DFT results

compound, symmetry, functional, shear modulus [GPa], Young's modulus [GPa]
Ta2NbPt3, Pmma, r2SCAN, 125, 323